| compound | symmetry | system | functional | remark | principal ¹³⁹La hyperfine coupling of smallest magnitude [MHz] | lanthanum-139 principal hyperfine constant A<sub>2</sub> (second largest in magnitude) [MHz] | principal ¹³⁹La hyperfine coupling of largest magnitude [MHz] |
|---|---|---|---|---|---|---|---|
| hexagonal lanthanum sesquioxide | - | V<sub>O</sub>-H<sub>i</sub> associate, charge -2, spin 3/2, on the O site with 4 La at a mean 2.39 Å, about C3v symmetry, nucleus: La with 6 O at 2.41 to 2.78 Å, with the most spin | HSE06 | hardly checked against measurements for such a metal; the ground state is unsure; the orbital term is left out, and may be large; the isotropic part lacks core polarization | 165 | 165 | 178 |
| monoclinic HfO2 | P21/c | La on Hf's site next to interstitial H, charge +1, spin 1/2, about C1 symmetry, nucleus: La with 7 O at 2.28 to 2.45 Å and 1 H at 2.85 Å, part of the defect, 2.34 Å from the atom with the most spin | HSE06 | the isotropic part lacks core polarization | 84.7 | 85.4 | 206 |